First-principles data

Crystal & System & Method & Si-Ge Wiberg bond order (bond to the leaving group) & Intrinsic atomic orbital charge on the central Si [e] & Intrinsic atomic orbital charge on the leaving Ge [e] \\
\hline
intermediate in the aqueous oxidation of the Si-Ge bond of Si(OSiH3)3-GeH3 (a cluster model of SiGe under its native oxide) by HO2⁻ & 3 further explicit waters, etchant at 1 mol/L, multistep oxidation; at this point: adduct & ωB97M-V/SMD//B3LYP-D4 & 0.82 & 1.52 & 0.12 \\